| Crystal | Functional | Interfacial energy γ [J/m2] |
|---|---|---|
| Ni2Ge/Si (110) | r²SCAN | 0.103 |
| CaGe2/Ge (111) | r²SCAN | 0.136 |
| Re on InGaP2(110) | r²SCAN | 1.39 |
| Ag/Ga2AsSb (110) | r²SCAN | 0.717 |
| C49-TiSi2 on AlGaAs2(110) | r²SCAN | 1.29 |
| Y3Si5/Ge (111) | r²SCAN | -0.384 |
| Ru2Si on CdS(0001) | r²SCAN | 1.40 |
| TiSi2 on SiGe(001) | r²SCAN | 1.57 |